First-principles data

1. Ni₃Fe intermetallic [P4/mmm], (110) surface plane, t_film = 3.5 Å: PET-OMat-S (machine-learned potential) surface energy 2.37 J/m²